Simulation summary

[DFT-PBE] PbCdTe₂ (space group R3̄m, no. 166) (remark: doubtful: it includes the strain energy of another functional's geometry): enthalpy of formation = -0.32 eV atom⁻¹